First-principles data

chalcostibite copper antimony disulphide, uniaxial strain ε = -3.6% along [010] by HSE06 => maximum first-shell Sb–neighbour separation r<sub>max</sub> 2.546 Å, ⟨ε<sub>⊥</sub>⟩ 0.997 %